Crystal  Space group  Case  Theory  Adsorption energy of H2O by r2SCAN [eV]  Adsorption energy of NH3 by r2SCAN [eV]  Adsorption energy of H2O less that of NH3 by r2SCAN [eV]
Ni2RhO4  Imma  (110) slab, slab: large  r²SCAN  -1.12  -1.64  0.51
W2N  P63/mmc  (0001) slab  r²SCAN  -0.52  -0.92  0.40